reaction Rh(C2H4)2(Cp)* → Rh(cyclo[CCHCHCHCH])(C2H4)2* + H* on Rh(111) precovered with 12.7 H per nm², 1.57 nm² cell by harmonic transition-state theory on RPBE//rev-vdW-DF2 (remark: any barrier to entering the layer is left out; may be too fast, as any rise to the separated fragments isn't counted) => log10 of the reaction probability per collision from the gas (300 °C, if the layer doesn't block it) -12.3